First-principles data

r2SCAN+rVV10 (on a learned potential's structures, which DFT didn't relax again where its forces were small, with any size correction from that potential's own relaxations) predicts that I2 Sb2 V1 in P-3m1 (ion: I, by: vacancy, charge: 0, directions: 1) has an energy barrier ΔE_mig for I migration by the vacancy mechanism (uncharged cell, easiest route) of 1.44 eV.